amorphous Ge34S66
functional: r2SCAN+rVV10
remark: a learned potential made the glass
density: 2.790 g/cm³
Young's modulus: 17.634 GPa
mean coordination: 2.660
mean bond length: 2.234 Å
formation energy: -0.286 eV/atom

amorphous (La2O3)0.418(TiO2)0.582
functional: r2SCAN+rVV10
remark: a learned potential made the glass
density: 5.52 g/cm³

amorphous Si68Sr32 oxynitride with 14% N
functional: a learned potential
density: 3.175 g/cm³
number density: 68.432 atoms/nm³
mean coordination of the cations: 4.914

amorphous Co52B24Fe24
functional: r2SCAN
remark: a learned potential made the glass
density: 7.926 g/cm³
mean coordination: 12.06
mean bond length: 2.399 Å
formation energy: -0.001 eV/atom

amorphous Ge7Te24Se69 (at.%)
functional: r2SCAN+rVV10
remark: a learned potential made the glass
density: 4.654 g/cm³
Young's modulus: 14.317 GPa
mean coordination: 2.193
mean bond length: 2.477 Å
formation energy: 0.035 eV/atom

amorphous In68Ga21Zn11 oxide
functional: r2SCAN+rVV10
remark: a learned potential made the glass
density: 6.517 g/cm³
Young's modulus: 107.877 GPa
mean coordination of the cations: 5.310
mean bond length: 2.100 Å
formation energy: -1.805 eV/atom

amorphous (Al2O3)0.77(B2O3)0.23
functional: r2SCAN+rVV10
remark: a learned potential made the glass
density: 2.936 g/cm³
Young's modulus: 139.170 GPa
mean coordination of the cations: 4.346
mean bond length: 1.748 Å
formation energy: -3.046 eV/atom

amorphous (La2O3)0.471(SiO2)0.529
functional: a learned potential
density: 5.138 g/cm³
number density: 65.871 atoms/nm³
mean coordination of the cations: 6.108

amorphous Ge31Sb29S40 (at.%)
functional: r2SCAN+rVV10
remark: a learned potential made the glass
density: 4.376 g/cm³
Young's modulus: 31.590 GPa
mean coordination: 2.927
mean bond length: 2.499 Å
formation energy: -0.099 eV/atom

amorphous Ge21P9Se70 (at.%)
functional: r2SCAN+rVV10
remark: a learned potential made the glass
density: 3.996 g/cm³
Young's modulus: 13.761 GPa
mean coordination: 2.507
mean bond length: 2.357 Å
formation energy: -0.122 eV/atom

amorphous (In2O3)0.398(ZnO)0.438(Ga2O3)0.164
functional: r2SCAN+rVV10
remark: a learned potential made the glass
density: 6.326 g/cm³
Young's modulus: 112.046 GPa
mean coordination of the cations: 5.059
mean bond length: 2.069 Å
formation energy: -1.776 eV/atom

amorphous Ge13Si13As7Se67 (at.%)
functional: a learned potential
density: 3.581 g/cm³
number density: 30.266 atoms/nm³
mean coordination: 2.595